crystal & symmetry & case & functional & remark & result \\
\hline
ordered Sr$_{0.25}$Ca$_{0.75}$HfO$_3$ & Pm, #6 & Al replacing Hf ($\mathrm{Al_{Hf}}$), 2c site at fractional coordinates (0.99, 0.25, 0.46), growth optimized for forming this defect & r2SCAN with HSE06 band edges & - & formation energy with Fermi level in mid gap 0.05 eV \\
W3MoS8 & P-6m2 & - & r2SCAN + spin-orbit coupling & The undoped crystal's own electrons and holes change the coefficient by 10 μV/K or more up to 10¹⁸ per cm³ at 900 K, and the second set's often at heavier doping and lower temperature too. Those values hang on the gap, and on giving electrons and holes the same relaxation time. r2SCAN usually makes a gap too narrow & undoped Seebeck coefficient (c, 600 K) 473 μV/K; undoped Seebeck coefficient (c, 900 K) 302 μV/K \\
Fe$_5$Al$_4$Si & P4/mmm, #123 & - & DFT-r2SCAN & - & resistivity times mean free path along worst axis 39.3 ×10⁻¹⁶ Ω m²; spin polarisation of current 1 % \\
Sr$_3$RhAu & P2$_1$/c, #14 & 197Au Mössbauer resonance & DFT-r2SCAN & - & quadrupole splitting (Au) -0.95 mm/s; field gradient Vzz (Au) -8.90 ×10²¹ V/m²; field gradient's asymmetry (Au) 0.20 \\
YAu$_4$Sn & P6/mmm, #191 & 197Au Mössbauer resonance & DFT-r2SCAN & - & quadrupole splitting (Au) 1.90 mm/s; field gradient Vzz (Au) 17.9 ×10²¹ V/m²; field gradient's asymmetry (Au) 0.00 \\
alpha-Co$_2$Si & - & - & DFT-r2SCAN & - & least unscreened plasma energy over polarisations 2.71 eV; lowest plasmon 22.33 eV; plasmonic quality −ε1/ε2 at 633 nm 0.04 \\
LaZn on top of β-Ga$_2$O$_3$(001) & - & - & r2SCAN with HSE06 band edges & this method failed its lab check & electron barrier -0.24 eV \\
CaIn$_2$P$_2$ & P6$_3$/mmc, #194 & - & HSE06 + spin-orbit coupling & - & undoped Seebeck coefficient with scattering by density of states (600 K) 518 μV/K; undoped Seebeck coefficient with scattering by density of states (900 K) 431 μV/K \\
pyrochlore Lu$_2$Ru$_2$O$_7$ & - & neutral vacant Ru site ($\mathrm{Va_{Ru}}$), ruthenium-rich environment & DFT-r2SCAN & - & unrelaxed formation energy 6.75 eV \\
CaNiO12P4 & C2/c & at 300 K & r2SCAN+U & - & median free path (heat carriers) 19 nm; median lifetime (heat carriers) 6.8 ps \\
CaIr3Si7 & R-3c & - & DFT-r2SCAN & - & field gradient Vzz (Ir) -5.27 ×10²¹ V/m²; field gradient's asymmetry (Ir) 0.95 \\
LaAuZn3 & Cmcm & - & DFT-r2SCAN & - & field gradient Vzz (Au) 14.1 ×10²¹ V/m²; field gradient's asymmetry (Au) 0.43 \\
Ta$_5$VSn$_2$ & P$\bar{4}$m2, #115 & - & r2SCAN + spin-orbit coupling & - & magnetic anisotropy constant -1.85 MJ/m³; magnetic anisotropy energy -1.7 meV per magnetic atom \\
Ge$_4$As$_2$Te$_7$ & R$\bar{3}$m, #166 & electron carriers & r2SCAN + spin-orbit coupling & The undoped crystal's own electrons and holes change the coefficient by 10 μV/K or more up to 10¹⁹ per cm³ at 300 K, up to 10²⁰ at 600 K and up to 10²⁰ at 900 K, and the second set's often at heavier doping and lower temperature too. Those values, of which some even have their sign reversed, hang on the gap, and on giving electrons and holes the same relaxation time. r2SCAN can close a real gap & highest power factor over relaxation time (with a coefficient of at least 100 microvolt per K, 300 K) 8.6 ×10¹⁰ W/(m K² s) \\
Cs$_2$Li$_2$ZnF$_6$ & R$\bar{3}$m, #166 & - & DFT-r2SCAN & - & quadrupole coupling size (Li) 0.389 MHz; highest NQR line (Li) 0.195 MHz; field gradient Vzz (Zn) 0.007 ×10²¹ V/m²; field gradient's asymmetry (Zn) 0.00; quadrupole coupling size (Zn) 0.022 MHz; highest NQR line (Zn) 0.007 MHz \\
LaInIrO6 & P-31c & 193Ir Mössbauer spectrum & DFT-r2SCAN & - & quadrupole splitting (Ir) 0.17 mm/s; field gradient Vzz (Ir) 0.94 ×10²¹ V/m²; field gradient's asymmetry (Ir) 1 \\
Mn$_2$Ni & I4$_1$/amd, #141 & - & r2SCAN + spin-orbit coupling & - & magnetic anisotropy constant -0.32 MJ/m³; magnetic anisotropy energy -0.038 meV per magnetic atom \\
TaMn$_3$Pt$_{12}$ & P4/mmm, #123 & - & r2SCAN + spin-orbit coupling & - & magnetic anisotropy constant -0.64 MJ/m³; magnetic anisotropy energy -0.32 meV per magnetic atom \\
CsAuS3 & C2/c & - & r2SCAN+rVV10 & - & quadrupole coupling size (Au) 741 MHz; highest NQR line (Au) 372 MHz \\
CaRhIn$_4$ & Pmma, #51 & - & r2SCAN + spin-orbit coupling & The undoped crystal's own electrons and holes change the coefficient by 10 μV/K or more up to 10²⁰ per cm³ at 300 K, up to 10²¹ at 600 K and up to 10²¹ at 900 K, and the second set's often at heavier doping and lower temperature too. Those values hang on the overlap, and on giving electrons and holes the same relaxation time. HSE06 gives these bands no gap & undoped Seebeck coefficient with scattering by density of states (300 K) -8 μV/K; undoped Seebeck coefficient with scattering by density of states (600 K) -15 μV/K \\
ordered Mg$_{0.5}$Hg$_{0.5}$Te & I$\bar{4}$2d, #122 & Hg self-interstitial ($\mathrm{Hg_{i}}$), under the most favorable growth conditions for the defect & r2SCAN+rVV10 with HSE06 band edges & further charges may be stable & formation energy with Fermi level in mid gap 1.08 eV \\
Ga$_2$P$_3$O$_9$F$_3$ & P6$_3$/m, #176 & 300 K & DFT-r2SCAN & - & lattice thermal conductivity within one 100 nm grain (c) 2.6 W/(m K) \\
Sr$_4$Cr$_3$O$_{10}$ & Cmce, #64 & - & r2SCAN+U & - & volume 12 Å³/atom \\
V2Rh3Ir3 & P-6m2 & - & DFT-r2SCAN & - & field gradient Vzz (Ir) 6.47 ×10²¹ V/m²; field gradient's asymmetry (Ir) 0.05; quadrupole coupling size (Ir) 128 MHz; highest NQR line (Ir) 63.9 MHz \\
SrLaZn$_3$ & Cmcm, #63 & - & DFT-r2SCAN & - & volume 26 Å³/atom \\
WMnNi$_{14}$ & P4/mmm, #123 & - & r2SCAN + spin-orbit coupling & - & orbital moments (spins along c, W) 0.040 μB; orbital moments (spins along c, Mn) 0.014 μB; orbital moments (spins along a, W) 0.023 μB; orbital moments (spins along a, Mn) 0.018 μB \\
Ca$_2$IrCu$_3$Sn$_4$ & P$\bar{4}$m2, #115 & 193Ir Mössbauer resonance & DFT-r2SCAN & - & quadrupole splitting (Ir) -0.97 mm/s; field gradient Vzz (Ir) -6.30 ×10²¹ V/m²; field gradient's asymmetry (Ir) 0.00 \\
Eu$_2$AuGe$_3$ & Fmmm, #69 & 197Au Mössbauer resonance & DFT-r2SCAN & - & quadrupole splitting (Au) 2.56 mm/s; field gradient Vzz (Au) 24.2 ×10²¹ V/m²; field gradient's asymmetry (Au) 0.04 \\
B6P & R-3m & Se on P's site & DFT-HSE06 & - & transition level above valence band (+1/0) 2.12 eV; transition level below conduction band (+1/0) 1.09 eV; transition level above valence band (0/-1) 3.09 eV; transition level below conduction band (0/-1) 0.12 eV \\
Lu$_3$Ga$_5$O$_{12}$ garnet & - & 300 K & DFT-r2SCAN & - & frequency below which heat is carried (50%) 45 cm-1; frequency below which heat is carried (90%) 102 cm-1 \\
P$_2$Se$_3$ & P2$_1$/c, #14 & - & r2SCAN+rVV10 and r2SCAN & - & electron polaron mass 1.1 m_e; hole polaron mass 1.5 m_e \\
RbAu4Ga4 & I4/m & 197Au Mössbauer spectrum & DFT-r2SCAN & - & quadrupole splitting (Au) 3.62 mm/s; field gradient Vzz (Au) 34.1 ×10²¹ V/m²; field gradient's asymmetry (Au) 0.11 \\